Computed values

polar orthorhombic (Pca21) ZrO2 with Ba on 3.12% of the cation sites and compensating vacancies on 1.56% of the O sites ((111) film, -2% biaxial strain, Zr31BaO63 SQS cell, single domain, axis 1 = long axis, axis 3 ∥ P (fluorite reference)) was studied in DFT-LDA (remark: not checked against measurements), where its piezoelectric modulus e33 equals -2.72 C/m², its piezoelectric modulus e31 equals -1.06 C/m², its piezoelectric modulus e32 equals -2.27 C/m², its piezoelectric modulus e15 equals -0.11 C/m² and its piezoelectric modulus e24 equals 0.70 C/m².
the dissociation of adsorbed CH2CH2OH into adsorbed CH2CHOH and H on Co(0001) was studied in rev-vdW-DF2, where its stretched C-H bond length in the TS geometry (bond breaking) equals 1.44 Å, its imaginary frequency of the transition state (magnitude, rigid slab) equals 840 1/cm, its q_Bader(ads) at the TS equals -0.44 e and its zero-point energy correction to the forward activation energy equals -0.17 eV.
Within r2SCAN meta-GGA, Ga on Si's site at the 30° Shockley partial in silicon (space group No. 227) (Burgers vector 1/6⟨112⟩, line along ⟨110⟩, glide plane (111), core structure: glide set, with its core atoms paired along the line, one defect per 15.4 Å of line) is found to have a d_min(Ga–X) in bulk, X = any neighboring atom, charge state -1 of 2.38 Å and a q_Löwdin(Ga), bulk, defect charge -1 of -0.26 e.
The reaction Mo(cht)(CO)3 → Mo(cht)(CO)2* + CO (Mo(cht)(CO)3 = tricarbonyl(cycloheptatriene)molybdenum) at a full inhibitor layer of butylphosphonic acid (bound by BuPO3H2 + OH* → PC4H10O3* + H2O; 5.4 per nm²) on amorphous Al2O3 film surface with an areal OH density of 7.2/nm² (in-plane cell area 1.11 nm², pressure of the gas 10 Pa) was studied in transition-state theory on optB88-vdW//r2SCAN+rVV10 (remark: not checked against measurements; from a constrained structure, not a true saddle; one patch of a glass that a learned potential made; the final products' energy is unknown; the reference layer relaxed to a lower form; the slab has a lower form; with estimated vibrations), where its log10 of the net rate per site in s⁻¹ at 150 °C, ignoring competing reactions equals -158.6, its log10 of the net rate per site in s⁻¹ at 250 °C, ignoring competing reactions equals -128.7 and its log10 of the net rate per site in s⁻¹ at 350 °C, ignoring competing reactions equals -108.4.
C2H6 on the (0001) surface of θ-TaN with a full NH layer in the positions of the next N (undissociated, 1.12 molecules/nm²) was studied in r2SCAN+rVV10 (remark: an idealized termination), where its slab deformation energy equals 0.00 eV, its adsorbate deformation energy equals 0.00 eV, its interaction energy of the deformed adsorbate and surface equals -0.24 eV and its nonlocal dispersion contribution to the adsorption energy equals -0.18 eV.
Within B2GP-PLYP-D3(BJ)//ωB97X-D3(BJ), the gas-phase electron-impact dissociative ionization e + ZrClBr2 → ZrClBr⁺ + Br + 2e (remark: not checked against measurements) is found to have a 0 K thermochemical limit for the reaction of 11.82 eV.
An O atom (of a hydroxyl; neighbours In at 2.12 Å (which has 6 O), In at 2.31 Å (6 O); H at 0.967 Å; 0.97 Å from the defect) at interstitial H (charge +1; as a hydroxyl; nearest metals In at 2.7 Å, Ga at 2.9 Å, In at 2.9 Å, Ga at 3.2 Å and Ga at 3.3 Å) in amorphous phase of In-Ga-Zn-O with 1:2:1 cation stoichiometry was studied in r2SCAN ΔSCF (remark: a learned potential made the glass; includes a lasting rearrangement of the glass; without the cell's charged background, about 0.2 eV higher per unit of positive charge), where its core-electron binding energy shift ΔCEBE of O 1s from the O mean in the defect-free film equals 0.88 eV.
An O atom (bonded to 1 In and 3 Zn; to 3 Zn without the defect; 3.25 Å from the defect) at interstitial H (charge -1; as a hydroxyl; nearest metals Zn at 2.5 Å, Ga at 2.5 Å, In at 2.6 Å, In at 2.7 Å and Zn at 3.0 Å) in a-InGaZnO4 (low density, 5.24 g/cc) was studied in LAK on r2SCAN geometries (remark: such values missed their lab check; a learned potential made the glass; metals trap two of the electrons, and in HSE06 such forms are almost never as stable as charge +1; includes a lasting rearrangement of the glass), where its C_Q(¹⁷O) equals 2.57 MHz.
Within CCSD(T)//ωB97X-D3(BJ), the gas-phase dissociation TeH(NMe2) → TeH + NMe2 (remark: not checked against measurements) is found to have a bond dissociation energy at 0 K of 1.70 eV.
the formation of RhF5* and F* from RhF6* on the Al/Rh-terminated RhAl(110) slab with H preadsorbed at an areal density of 11.9 nm⁻² (A = 1.01 nm²) was studied in rev-vdW-DF2 (remark: this method missed its lab check on clean surfaces' barriers; only an estimate, as no saddle converged; a reactant or product has no intact minimum), where its transition-state energy relative to the gas-phase reactant equals -6.70 eV.
Within ωB97M-V/SMD//B3LYP-D4, the third transition state in the aqueous cleavage of the Si-O bond of Si(OH)3-OSiF3 (a cluster model of SiO2) by water (helped by H3PO4) (3 further explicit waters, etchant at 1 mol/L, associative path; at this point: Si-O breaks and H transfer) is found to have a Wiberg bond index of the Si–O bond to the leaving group of 0.22, an IAO charge on the central Si atom of 1.90 e and a q_IAO(leaving O) of -1.02 e.
the O-site N dopant in amorphous InGaZnO (In/Ga/Zn = 4/1/1) (oxygen position formerly bound to one gallium (1.82 Å) and two indium atoms (2.11, 2.17 Å)) was studied in r2SCAN meta-GGA (remark: a learned potential made the glass; not checked against measurements, and a related check on crystals missed; a single hole may be bound too weakly; one site in one model), where its U_eff equals 0.66 eV.
the Cl dopant at the O site of amorphous In-Ga-O with cation ratio In:Ga = 1:5 (at the position of a host O atom formerly bound to Ga (1.84 Å), Ga (1.84 Å) and Ga (1.92 Å)) was studied in r2SCAN meta-GGA (remark: a learned potential made the glass; not checked against measurements; one site in one model; includes a lasting rearrangement of the glass), where its (+/−) level's depth below the conduction band minimum equals -0.13 eV.
N-for-O substitution near the interface of a-SiO2 capping a-InGaZnO4 (model 2) (6.4 angstroms inside the InGaZnO4 (amorphous) from interface 1) was studied in HISS (remark: one site in one model; a metastable level in HSE06; the same calculation in HSE06 missed its lab check), where its Fermi level above the amorphous InGaZnO4 VBM at which charge states 0 and -1 have equal formation energy equals 1.81 eV.
Within B2GP-PLYP-D3(BJ)//ωB97X-D3(BJ), gaseous SiCpMe (name: (cyclopentadienyl)(methyl)silicon) (remark: not checked against measurements) is found to have a vertical IE of 7.89 eV, an adiabatic ionisation potential (AIP) of 7.14 eV, an adiabatic electron affinity (anion optimises to a rearranged structure) of 0.29 eV and a vertical detachment energy (VDE) of the structurally rearranged anion of 0.89 eV.
Within PBEsol on r2SCAN geometries, the intrinsic stacking fault on (111) in a random fcc Ag0.75Pd0.25 alloy (without segregation) (remark: the same calculation in r2SCAN missed its lab check) is found to have a γSF of 43.4 mJ/m².